r²SCAN+D4 gives TaTeS (P-3m1, No. 164) an enthalpy of formation of -0.75 eV per atom.
r²SCAN+rVV10 gives Zr3Sb (I-4) an enthalpy of formation of -0.59 eV per atom.